{"formula": "Pb₃GeBr₆Cl₂", "sg": "No. 12", "xc": "r2SCAN+rVV10", "formation energy [eV per atom]": -1.0}
{"formula": "Cr₃Rh₅", "sg": "No. 65", "xc": "r2SCAN", "bulk modulus [GPa]": 208}